Calculated properties

Calculations on the point defect Na_Sn^{0} (site 1 of 2) in ordered Na0.5Li0.5SnBr3 in R3 (30-atom cell, from the pure elements) with DFT-r2SCAN (remark: doubtful: it includes the strain energy of another functional's geometry) yield a formation energy of -1.40 eV. With OFR2, we obtain for MgIn2SnO6 (magnesium indium tin oxide) in R3 (remark: doubtful) a hole mass (harmonic mean over directions) of 1.784 m_e.